Formula & Space group & Theory & Computed band gap [eV] \\
\hline
Li$_{2}$TeF$_{6}$ & P312, trigonal & DD-r2SCANH & 6.62 \\